| formula | space group | case | method | result |
|---|---|---|---|---|
| Ti3SnO | Pm-3m | - | PBEsol | bulk modulus K 155 GPa |
| Au$_5$Ti$_3$ | P4/mmm | - | r2SCAN | density of states N(E) averaged over approximately E$_F$ ± 0.2 eV 0.595 states/eV per atom; degree of spin polarisation around E$_F$ 24.34 %; maximum site-projected spin moment 0.728 Bohr magnetons |
| O$_8$PbSrZr$_3$ | Cm | - | HSE06 | computed minimum direct band gap 4.924 eV |
| MnAs2O6 | P-31m | on the lattice of MnSb2O6 | MS2 | net magnetic moment μ 0.56 μ_B/atom |